Computed values

RPA@PBEsol gives WTi2C3 in Amm2 (remark: doubtful: it includes the strain energy of another functional's geometry) an E_form of -0.13 eV atom⁻¹.